Simulation summary

| crystal | case | method | remark | result |
|---|---|---|---|---|
| hexagonal BN | boron-site silicon adjacent to boron-site carbon, at the measured lattice, charge +1, spin 1/2, about C1 symmetry, nucleus: Si with 3 N at 1.68 to 1.74 Å, part of the defect and with the most spin | PBEsol on HSE06 geometries | the isotropic part lacks core polarization | ²⁹Si isotropic hyperfine coupling constant -842 MHz; axial spin-dipolar term b of the ²⁹Si A-tensor (A∥ = a$_{iso}$ + 2b) -55.9 MHz |
| otherwise H-covered Si(001)-2×1 | reaction GeH3SiH3(g) → GeH2SiH3* + H* (dissociative adsorption) at neighbouring atoms of two dimers in one row (bare Si and bare Si), 2.36 nm² cell | r2SCAN+rVV10 | - | d(Ge–Si) at the TS (bond formed) 3.45 Å; d(H–Si) at the TS (bond formed) 1.71 Å; TS bond length of the Ge–H bond that is cleaved 1.72 Å; lower-bound estimate of the transition structure's imaginary frequency 24 cm^-1 |
| gaseous Cr(C6H6)(CO)3 | name: (benzene)tricarbonylchromium | r2SCAN-D4//ωB97X-D3(BJ) | not checked against measurements; the double hybrid and the other functionals disagree | adiabatic IE 7.30 eV |
| B interstitial near the amorphous Al$_{2}$O$_{3}$/amorphous InGa$_{3}$Zn$_{2}$O$_{8}$ interface | 1.4 Å into the amorphous InGa3Zn2O8 from interface 2, bonded to 4 O at charge +3, bonded to 1 Ga + 2 O at charge +1 | HSE06 hybrid DFT | one site in one model; one charge is only metastable; the glass itself may hold the carrier; includes a wider rearrangement of the stack; the defect moves or rebonds away from this site; not converged with the cell's size; an unsure charge correction; its depth differs with its charge; this method missed its lab check; includes rebonding | configuration-coordinate difference ΔQ between the +3 and +1 charge states 31.0 amu^½ Å |
| gaseous InCl2(iPr-amd) | name: dichloro(N,N'-diisopropylacetamidinato)indium | ωB97M-V without VV10//ωB97X-D3(BJ) | - | molecular dipole moment 6.59 D |
| β-Si$_{3}$N$_{4}$(0001) with OH and NH coverages of 6.0 and 6.0 nm⁻² | etch step (*N)Si(OH)3 + H2O(g) → *NH + Si(OH)4(g) (H2O breaking the last Si-N back bond, with a neighbouring group of the surface as the proton's relay; once the site has reacted with 2 H2O), 1.50 nm² supercell | RPBE//r2SCAN+rVV10 | not checked against measurements; a better way to the gas may need less; the reference surface relaxed to a lower form; the surface is metastable, as it has a lower form | desorption energy E$_{des}$ of the volatile product 0.27 eV |
| amorphous In-Zn-O with In:Zn = 2:1 | O atom (bonded to 2 In and 2 Zn; 3.08 Å from the defect) at an O vacancy holding two H (charge 0; as two H on metals; the missing O was bonded to 1 In and 2 Zn; nearest metals Zn at 2.0 Å, In at 2.1 Å, Zn at 2.3 Å, In at 3.4 Å and In at 3.4 Å) | HSE06 on r2SCAN geometries | such values missed their lab check; a learned potential made the glass | ¹⁷O NMR quadrupolar coupling parameter C_Q 3.07 MHz |
| clean tungsten (110) surface | ordered monolayer of the phosphonic acid C18H39O3P (R-PO(OH)2 → RPO3H* + ½ H2, R = octadecyl) | r2SCAN+rVV10 on rev-vdW-DF2 geometries | this kind of calculation missed its lab check | surface coverage that minimizes the energy per molecule (out of 3.54, 4.04 and 4.72) 4.72 molecules/nm² |
| bare Rh(111) | band of the Hf-Cl stretch of Cl bonded to Hf (one mode per cell) at the reacting site after the step HfCl4 → HfCl3* + Cl*, 1.0 nm² cell | rev-vdW-DF2 | such values missed their lab check in r2SCAN+rVV10; the product may have lower forms | harmonic frequency 360 cm^-1 |
| beta-SiC | silicon-site iron, 3C polytype, charge 0, spin 2, about C3v symmetry, nucleus: C with 3 Si at 1.86 to 1.89 Å and 1 Fe at 1.97 Å, 1.97 Å from the atom with the most spin, mean of 3 alike | HSE06 hybrid DFT | may be spin-contaminated | ¹³C hyperfine A-tensor eigenvalue closest to zero -0.14 MHz; ¹³C hyperfine tensor eigenvalue with the second-largest absolute value 1.88 MHz; ¹³C hyperfine tensor eigenvalue with the largest absolute value 11.2 MHz; core contribution to A$_{iso}$(¹³C) -2.55 MHz |
| hydroxylated monoclinic HfO2(001), with 7.6 bridging OH per nm² | reaction O-H* + O-Mg(C5H5)* → (O)2Mg* + CpH (later ligand exchange; following O-H* + MgCp2 → O-Mg(C5H5)* + CpH; the grafted Mg is bonded to two O and one OH of the surface), 1.06 nm² cell | r2SCAN+rVV10 | - | Hirshfeld partial charge of the reacting H at the TS 0.07 e; Hirshfeld partial charge of the reacting Mg at the TS 0.44 e; highest occupied level of the slab relative to the vacuum level after the reaction and removal of any gaseous product -6.25 eV; lowest unoccupied orbital energy of the slab on the vacuum scale after the step, once any gaseous product has left -2.14 eV; reaction-induced change in the cell's outward surface dipole, with any gaseous byproduct removed, relative to the surface before the step 0.61 e Å |
| GaN | gallium vacancy adjacent to gallium-site manganese, most favourable atomic arrangement for each defect charge | HSE06 hybrid DFT | the spin is unsure; not checked against measurements | ΔV$_{rel}$ (q = +1, E$_{F}$ = E$_{V}$) 1.5 Å^3; relaxation volume ΔV$_{rel}$ of the +1 charge state, Fermi energy at the conduction band edge 7.6 Å^3; rate of change of the formation energy with equibiaxial tensile strain in (001), charge +1, Fermi level at the top of the valence band -69 meV/%; lowest slope of formation energy vs. tensile strain among defect orientations, uniaxial stress along [100], charge +1, Fermi level at the valence band maximum -43 meV/%; maximum strain derivative of the defect formation energy over orientations, uniaxial tension along [100], charge state +1, Fermi level at the VBM 0 meV/% |